{"formula": "pristine TiN(100)", "case": "ordered monolayer of the phosphonic acid C6H2F5O3P (R-PO(OH)2 → RPO3H* + ½ H2, R = pentafluorophenyl), packing density 2.8 molecules/nm², 1 per supercell", "xc": "BEEF-vdW on rev-vdW-DF2 geometries", "remark": "this kind of calculation missed its lab check; such changes were mostly too negative", "change in work function on coating [eV]": 1.10}
{"formula": "cubic yttria", "sg": "Ia3̄", "case": "Ca–Ge complex (Ca(Y)–Ge(Y)), charge 0, on the Y site with 6 O at 2.25 to 2.33 Å, atom: Ge with 4 O at 1.80 to 1.82 Å, part of the defect", "xc": "DFT-r2SCAN", "Bader charge of Ge (ground state) [e]": 2.38}
{"formula": "O vacancy decorated with 2 H atoms near the amorphous ZrO₂/amorphous Al₂O₃ interface", "case": "0.1 Å deep in a-Al₂O₃, measured from interface 1", "xc": "DFT-r2SCAN", "remark": "one site in one model; the passivant doesn't stay bonded at the defect; includes a wider rearrangement of the stack; the same calculation in HSE06 missed its lab check", "transition level above valence band of amorphous ZrO2 (+4/+2) [eV]": 2.36}
{"formula": "monoclinic hafnia", "sg": "P2₁/c", "case": "Lu–Si complex (Lu(Hf)–Si(Hf)), charge 0, spin 1/2, about C1 symmetry, nucleus: Hf with 7 O at 2.02 to 2.32 Å, 2.11 Å from the atom with the most spin", "xc": "DFT-HSE06", "remark": "a lower, rearranged state exists; the isotropic part lacks core polarization", "principal ¹⁷⁷Hf hyperfine value (smallest in size) [MHz]": -8.17, "principal ¹⁷⁷Hf hyperfine value (middle in size) [MHz]": -10.0, "principal ¹⁷⁷Hf hyperfine value (largest in size) [MHz]": -10.6}
{"formula": "zirconium disilicide", "sg": "Cmcm", "case": "fluorine trapped by the zirconium vacancy", "xc": "r²SCAN+rVV10 on rescaled r²SCAN geometries", "remark": "not checked against measurements", "log10 of the vacancies per host atom needed to trap half of the F (100 °C)": -18.5, "log10 of the vacancies per host atom needed to trap half of the F (400 °C)": -10.6, "log10 of the vacancies per host atom needed to trap half of the F (800 °C)": -6.9}
{"formula": "Ru(0001) surface with a (2×2) overlayer of O in hcp hollows at 0.25 ML coverage", "case": "band of the C-H stretch of CH3 bonded to N (the lower in wavenumber of 2 such; one mode per cell) at the reacting site after the step SiMe3(NMe2) → SiMe3* + NMe2*, supercell cross-section 1.0 nm²", "xc": "r²SCAN+rVV10", "remark": "not checked against measurements; the product may have lower forms", "infrared intensity (per cell, field normal to the surface) [km/mol]": 5.3}
{"formula": "amorphous InZnO_x (In/Zn = 1/5)", "case": "O atom (neighbours Zn at 1.91 Å (which has 3 O), Zn at 1.98 Å (4 O), Zn at 2.05 Å (4 O), In at 2.27 Å (5 O); 1.65 Å from the defect) at an O vacancy (charge +2; the missing O was bonded to 4 Zn; nearest metals Zn at 1.9 Å, Zn at 2.2 Å, Zn at 2.5 Å, Zn at 2.5 Å and Zn at 3.3 Å)", "xc": "r²SCAN with a full core hole", "remark": "such values missed their lab check; a learned potential made the glass", "shift of the onset of the O K-edge absorption (relative to the same atom without the defect) [eV]": 0.27, "shift of the centroid of the O K-edge absorption (relative to the same atom without the defect) [eV]": -0.28}
{"formula": "HCHO* → HCO* + H* on Ir(111) precovered with 7.8 Cl/nm²", "case": "cell cross-section 1.03 nm^2", "xc": "rev-vdW-DF2", "remark": "this method missed its lab check on clean surfaces' barriers; the layer rearranges into a higher form than its reference, and a lower one may exist; the search may have missed a lower arrangement of the layer; the clean surface's value is doubtful", "energy of the transition state less that on the clean surface, both relative to the gas [eV]": 0.88}
{"formula": "amorphous InGaZnO4 with 6.9 OH per nm²", "case": "band of the Ga-O stretch of OH bonded to Ga (one mode per cell) at the reacting site after the step O-H* + Si(OEt)4 → O-Si(OEt)3* + EtOH, 1.2 nm² cell", "xc": "r²SCAN+rVV10", "remark": "one small patch, and a learned potential made the glass; the product may have lower forms", "mean length of the stretching bonds [Å]": 1.786, "Cartesian force constant between the bond's two atoms (along the bond) [eV/Å²]": 19.9}
{"formula": "missing In atom near the interface of an Al₂O₃ film on In₀.₅Ga₀.₅As(110)", "case": "depth 2.6 Å in In₀.₅Ga₀.₅As from interface 2, the lower (110) In₀.₅Ga₀.₅As face in contact with Al₂O₃, bonded to 4 As", "xc": "HISS", "remark": "one site in one model; one charge is only metastable; includes a wider rearrangement of the stack; the carrier is trapped on other atoms nearby; the defect moves or rebonds away from this site; not converged with the cell's size; an unsure charge correction; the same calculation in HSE06 missed its lab check", "transition level above valence band of In0.5Ga0.5As (-1/-2) [eV]": 1.23}
{"formula": "Cl dopant at the O site of amorphous Ga-Zn-O with cation ratio Ga:Zn = 1:2", "case": "O site originally coordinated by Ga (1.85 Å) and three Zn (2.01, 2.01 and 2.10 Å)", "xc": "DFT-HSE06", "remark": "a learned potential made the glass; not checked against measurements; one site in one model; one of its charges may have a lower form; may include the glass's own relaxation; the ion has left its site, so it's more like an interstitial near a neutral vacancy; includes a lasting rearrangement of the glass", "transition level below conduction band (+1/-1) [eV]": -0.07}
{"formula": "otherwise hydrogen-covered silicon (110) face", "case": "band of the Si-H stretch of SiH2 bonded to Cl and Si (2 modes per cell) at the reacting site before the step SiH2Cl* → SiH* + HCl(g) (at two bonded surface atoms (Si-SiH2Cl and Si-H)), supercell cross-section 1.3 nm²", "xc": "r²SCAN+rVV10", "remark": "not checked against measurements", "infrared intensity (per cell, field normal to the surface) [km/mol]": 3.7}
{"formula": "HCOOH* → HCOO* + H* on Rh(211) precovered with 5.6 Cl/nm²", "case": "cell cross-section 1.07 nm^2", "xc": "RPBE//rev-vdW-DF2", "remark": "the reactant is unbound in this method, so this means little", "activation barrier from the adsorbed reactant [eV]": 0.83}
{"formula": "dissociative splitting of N₂(ads) to 2 N(ads) over Al-terminated NiAl (100)", "xc": "optB88-vdW//rev-vdW-DF2", "remark": "the same calculation in rev-vdW-DF2 missed its lab check", "activation barrier from the adsorbed reactant [eV]": 0.81, "energy of the transition state relative to the gas-phase reactant [eV]": -0.27}
{"formula": "single gallium atom on the (100) face of aluminum", "xc": "r²SCAN+rVV10", "distance to the nearest Al atom (at its lowest site) [Å]": 2.65, "height above the clean surface's outermost atom (at its lowest site) [Å]": 1.67, "magnitude of its Hirshfeld spin moment (at its lowest site) [μB]": 0.00}
{"formula": "Na-doped polar orthorhombic ZrO₂ (Pca2₁) with Na on 6.25% of cation sites and charge-compensating vacancies on 4.69% of O sites", "case": "unstressed, one Zr₃₀Na₂O₆₁ special quasi-random structure, single-domain, long axis labelled 1, positive 3 along the polarization relative to the fluorite parent phase", "xc": "DFT (LDA)", "remark": "not checked against measurements", "piezoelectric constant d33 [pm/V]": -1.5, "piezoelectric constant d31 [pm/V]": 2.6, "piezoelectric constant d32 [pm/V]": -4.7, "piezoelectric constant d15 [pm/V]": 2.6, "piezoelectric constant d24 [pm/V]": 10.5, "piezoelectric constant d33,f of a clamped film (along c) [pm/V]": -2.31}
{"formula": "gas-phase dissociative ionization e⁻ + Nb(NMe2)5 → Nb(NMe2)4 + NMe2⁺ (rearranged) + 2 e⁻", "xc": "PBE0-D3(BJ)//ωB97X-D3(BJ)", "remark": "not checked against measurements", "thermochemical threshold energy at 0 K [eV]": 7.87}
{"formula": "decomposition of chemisorbed or physisorbed CH₂N to surface-bound HCN and H on Co/Si-terminated CoSi₂(110)", "xc": "rev-vdW-DF2", "remark": "this method missed its lab check", "activation barrier from the adsorbed reactant [eV]": 1.13}
{"formula": "OH-terminated m-ZrO₂(1̄11) (4.5 bridging OH nm⁻²)", "case": "N atom (in C9H17N2Zr; bonded to 2 C and Zr, and to Zr of the surface; one of 2 alike) of the adsorbed product of the step O-H* + ZrCp(NMe2)3 → O-Zr(C5H5)(NMe2)2* + HNMe2, θ = 0.75 nm⁻²", "xc": "HSE06 ΔSCF on r²SCAN+rVV10 geometries", "remark": "not checked against measurements; the product may have lower forms", "core-level N 1s binding-energy shift (relative to N bonded to 2 C and Zr in gaseous ZrCp(NMe2)3, a mean over 3 such atoms) [eV]": -0.12}
{"formula": "hydroxylated α-Al2O3(0001), with 15.3 bridging OH per nm²", "case": "reaction O-H* + Al2Cl6 → O-Al2Cl5* + HCl (first ligand exchange), 1.37 nm² cell", "xc": "HSE06-D3(BJ)//r²SCAN+rVV10", "computed gap of the thin slab with its surface states (before the step) [eV]": 5.65, "highest occupied level of the slab (before the step, relative to vacuum) [eV]": -6.32, "lowest unoccupied level of the slab (before the step, relative to vacuum) [eV]": -0.67, "computed gap of the thin slab with its surface states (at the transition state) [eV]": 6.26}
{"formula": "HNMe2 adsorbed on α-cristobalite SiO2(101) with 4.9 OCH3 per nm²", "case": "molecular adsorption, coverage 0.61 nm⁻²", "xc": "r²SCAN+rVV10", "remark": "not checked against measurements; distant slab atoms move, so it may depend on the cell's size", "adsorption energy (negative if bound) [eV]": -0.41}
{"formula": "gaseous Ru(OMe)", "case": "name: methoxoruthenium", "xc": "binary-encounter-Bethe (BEB) theory on G0W0 levels//ωB97X-D3(BJ)", "remark": "not checked against measurements", "electron-impact ionization rate coefficient (Maxwellian electrons, kT = 2 eV) [m³/s]": 1.2e-15, "electron-impact ionization rate coefficient (Maxwellian electrons, kT = 3 eV) [m³/s]": 6.3e-15, "electron-impact ionization rate coefficient (Maxwellian electrons, kT = 5 eV) [m³/s]": 2.9e-14, "electron-impact ionization rate coefficient (Maxwellian electrons, kT = 10 eV) [m³/s]": 1.1e-13}
{"formula": "gaseous Fe(CO)3", "case": "name: tricarbonyliron", "xc": "binary-encounter-Bethe (BEB) theory on G0W0 levels//ωB97X-D3(BJ)", "remark": "not checked against measurements", "peak total electron-impact ionization cross section [Å²]": 13.7, "electron energy at the peak of the ionization cross section [eV]": 98}
{"formula": "sinoite (disilicon dinitride oxide)", "case": "C–C complex (C(N)–C(N)), charge -1, spin 1/2, about C1 symmetry, nucleus: Si with 1 O at 1.64 Å, 2 N at 1.72 to 1.73 Å and 1 C at 1.79 Å, 1.79 Å from the atom with the most spin", "xc": "DFT-HSE06", "remark": "the isotropic part lacks core polarization", "principal ²⁹Si hyperfine value (smallest in size) [MHz]": 29.3, "principal ²⁹Si hyperfine value (middle in size) [MHz]": 33.3, "principal ²⁹Si hyperfine value (largest in size) [MHz]": 34.2}